Task: estimate the r2SCAN meta-GGA result for an O atom (bonded to 1 Ga and 3 Zn; 3.52 Å from the defect) at interstitial H (charge +1; as a hydroxyl; nearest metals Zn at 2.5 Å, Ga at 2.5 Å, Zn at 2.5 Å, Ga at 2.7 Å and Zn at 3.0 Å) in amorphous InGaZnO4 of low density (5.53 g/cm³) (remark: such values missed their lab check; a learned potential made the glass).
Answer: quadrupole coupling C_Q of ¹⁷O -1.98 MHz and field-gradient asymmetry η 0.36